DFT results

Calculations on butyl(dimethylamino)dimethylsilane adsorbed on Ru (0001), bare (1.01 nm² surface unit cell) with r²SCAN+rVV10 (remark: crowded by its periodic images) yield a change in the cell's dipole moment on adsorption (positive if its positive end points outward) of 0.90 e Å, a change in work function on adsorption of -1.64 eV, a zero-point correction to the adsorption energy of -0.04 eV and a harmonic entropy of adsorption (250 °C, 1 bar) of -233 J/(mol K). With r²SCAN+rVV10, we obtain for (cyclopentadienyl)trimethoxohafnium adsorbed on amorphous SiO2 with 4.1 OH per nm² (1.45 nm² cell) (remark: one patch of a glass that a learned potential made; the slab has a lower form) a change in the cell's dipole moment on adsorption (positive if its positive end points outward) of 0.44 e Å, a zero-point correction to the adsorption energy of 0.10 eV and a harmonic entropy of adsorption (250 °C, 1 bar) of -273 J/(mol K).